First-principles data

Hg3Zn2Te5 (space group R3m) by r2SCAN → formation energy -0.3 eV per atom
C6MoNb2Ta9 (space group P3m1, trigonal), dopants on mutually distant sites by HISS (remark: doubtful: it includes the strain energy of another functional's geometry) → interaction energy of the pair (negative for attraction) 0.032 eV
Nb2NiPt (space group I4/mmm, tetragonal), neutral vacancy on the Nb sublattice, periodic cell with 36 atoms by PBEsol → density of states within about 0.4 eV of the Fermi level 0.806 states/eV per atom
Sc2SnZn2 (100) (space group P4/mbm, tetragonal), 10.2 Å thick film by r2SCAN+SOC (remark: doubtful: it includes the strain energy of another functional's geometry) → surface energy 1.3 J/m²
MgRh2Pt (space group P4/mmm), Pd substituting for Rh, 1 in 16 by PET-OMat-S (machine-learned potential) → substitution energy -0.4 eV
magnesium aluminate (space group I41/amd, tetragonal), As replacing Mg, 1/4 substitution by PBEsol → substitution energy 7.1 eV
Co2Ta (space group Fd-3m, cubic), Re replacing Co, 1/16 substitution by optB88-vdW (remark: doubtful: it includes the strain energy of another functional's geometry) → substitution energy 0.3 eV
BrCoTe (space group C2/m, monoclinic), neutral Co interstitial, periodic cell with 36 atoms by r2SCAN → net spin moment of the cell 5 μB, largest spin moment on one atom 2.038 μB
MoTa (100) (space group C2/m, monoclinic), 15.9 Å thick film by LDA (remark: doubtful) → density of states within about 0.2 eV of the Fermi level 0.715 states/eV per atom
Pb3S3SeSn (space group R3m, rhombohedral) by r2SCAN → lattice constant a 4.232 Å, lattice constant c 41.49 Å
potassium hexabromoiridate(IV) (space group C2/m, monoclinic), (001)-oriented surface, 5.9 Å thick film by HSE06 → magnetic moment 0.1 μB per atom
LaNiGe3 (space group I4mm), (100) surface, 6.6 Å film by LDA (remark: doubtful: it includes the strain energy of another functional's geometry) → surface energy 1.1 J/m²
In2BiO5 (space group C2/c), Cl substituting for O (next to 2 Bi and 2 In), 1 in 20 by r2SCAN → lattice constant a 10.88 Å, lattice constant b 5.840 Å, lattice constant c 7.944 Å, mean distance from the doped site to its 4 nearest neighbours 2.683 Å, change in volume per atom 4.066 %
PtGeTe (space group Pca21), (010) surface, 12.6 Å film by HSE06 (remark: doubtful: it includes the strain energy of another functional's geometry) → surface energy 0.6 J/m²
MgY2CoO6 (space group R-3) by PBEsol → transverse speed of sound in a polycrystal 3.287 km/s, elastic Debye temperature 500.8 K
MoTa2W4 (space group Cm, monoclinic), neutral Ta on the W site (site 1 of 4), 28 atoms per supercell, pure elements as reference by HSE06 (remark: doubtful: it includes the strain energy of another functional's geometry) → formation energy -0.1 eV